Simulation summary

compound, system, functional, remark, result
clean TiN(100) surface, "reaction hexyne → C6H9* + H* (by C-H scission, with the H going to the surface's N; hexyne = 3-hexyne), cell footprint 1.16 nm²", r2SCAN+rVV10, -, final-state (FS) bond length of the new H–N bond 1.03 Å
"amorphous Si₃N₄ film surface with NH₂ and NH site densities of 4.3 and 4.3 nm⁻², respectively", "reaction GeH4 → GeH3* + H* (with the H going to the surface's N, opening one of the surface's Si-N bonds), cell footprint 1.16 nm²", r2SCAN+rVV10, its edge-sharing tetrahedra may be unusually reactive; one patch of a glass that a learned potential made; the slab has a lower form, final-state (FS) bond length of the new H–N bond 1.01 Å; final-state (FS) bond length of the new Ge–Si bond 2.37 Å